In2Se2S in C2/m, for T = 300 K; r²SCAN+rVV10; frequency below which phonons contribute 50% of κL 32 cm^-1; frequency below which phonons contribute 90% of κL 74 cm^-1